r2SCAN+rVV10 gives a neutral Al atom on Si's site in otherwise bare Si(001)-2×1 surface with a full top layer of Ge atoms (2.36 nm² cell) (remark: this method missed its lab check; may include the trapping of the dopant's carrier) an E$_{seg}$(9→2), negative = favourable of -0.64 eV, a segregation energy from layer 9 to layer 3 (between dimer rows), negative if favorable of -0.30 eV, a third-layer segregation energy under a dimer row, referenced to the ninth layer, negative if favourable of -0.64 eV, a segregation energy from layer 9 to layer 4 (between dimer rows), negative if favorable of -0.22 eV, an E(layer 4, under a dimer row) − E(layer 9) of -0.21 eV and a segregation energy from layer 9 to layer 6, negative if favorable of -0.05 eV.